{"formula": "Ga4AlN5", "sg": "Imm2", "xc": "HSE06", "heat of formation [eV/atom]": -0.74}
{"formula": "OsSbS", "sg": "P21/c", "xc": "r2SCAN", "heat of formation [eV/atom]": -0.34}
{"formula": "InSeBr (indium selenide bromide)", "sg": "Pmmn", "xc": "HSE06+D3", "heat of formation [eV/atom]": -0.76}
{"formula": "Si7PH7", "sg": "Pm", "xc": "r2SCAN+rVV10", "heat of formation [eV/atom]": 0.03}
{"formula": "K2Li2Th3P4", "sg": "P-3m1", "xc": "r2SCAN+rVV10", "heat of formation [eV/atom]": -1.15}
{"formula": "Ti2Mn3PtC", "sg": "P4/mmm", "xc": "r2SCAN", "heat of formation [eV/atom]": 0.07}
{"formula": "LiAlSbN3", "sg": "P21", "xc": "r2SCAN+rVV10", "heat of formation [eV/atom]": -0.61}
{"formula": "Ta2O5 (tantalum(V) oxide)", "sg": "C2/c", "measured": "Ta2O5 (phase not stated): formation enthalpy -2090 kJ/mol, or -3.09 eV/atom (298 K)", "xc": "r2SCAN", "heat of formation [eV/atom]": -3.09}
{"formula": "CuNbCl6", "sg": "Cm", "xc": "r2SCAN+D4", "heat of formation [eV/atom]": -1.33}
{"formula": "Zr3P2Te", "sg": "P63/mmc", "xc": "PBEsol", "heat of formation [eV/atom]": -1.30}
{"formula": "CaGeN2", "sg": "Pna21", "xc": "PBEsol", "heat of formation [eV/atom]": -0.74}
{"formula": "KAgI2 (potassium diiodoargentate)", "sg": "Cmc21", "xc": "PBEsol", "heat of formation [eV/atom]": -0.82}
{"formula": "Li6Mg5In4Cl20", "sg": "I4/mmm", "xc": "r2SCAN+rVV10", "heat of formation [eV/atom]": -1.89}
{"formula": "Tl4CdBr6", "sg": "Im-3m", "xc": "r2SCAN+rVV10", "heat of formation [eV/atom]": -0.91}
{"formula": "Hf6PbBi", "sg": "Pm-3", "xc": "PBEsol", "heat of formation [eV/atom]": -0.07}
{"formula": "RbH (rubidium hydride)", "sg": "Cmcm", "measured": "RbH (rock-salt, Fm-3m): formation enthalpy -13 kcal/mol", "xc": "r2SCAN", "heat of formation [eV/atom]": -0.22}
{"formula": "Cu2Si3P5", "sg": "Cm", "xc": "r2SCAN", "heat of formation [eV/atom]": -0.22}
{"formula": "rhombohedral molybdenum(IV) sulfide", "measured": "MoS2 (P63/mmc): formation enthalpy -275.4 kJ/mol (298 K)", "xc": "r2SCAN+D4", "heat of formation [eV/atom]": -1.00}
{"formula": "K2Tl2SiTe4", "sg": "C2/c", "xc": "r2SCAN", "heat of formation [eV/atom]": -0.64}
{"formula": "Na2PbS2", "sg": "P-3m1", "xc": "r2SCAN", "heat of formation [eV/atom]": -1.01}
{"formula": "LaRh2Ga2", "sg": "P4/nmm", "xc": "r2SCAN+rVV10", "heat of formation [eV/atom]": -0.88}
{"formula": "CsBrCl4", "sg": "C2/m", "xc": "r2SCAN", "heat of formation [eV/atom]": -0.88}
{"formula": "LiBaPt", "sg": "P-6m2", "xc": "r2SCAN", "heat of formation [eV/atom]": -0.57}
{"formula": "SnI2Cl6", "sg": "P-1", "xc": "optB86b-vdW", "heat of formation [eV/atom]": -0.69}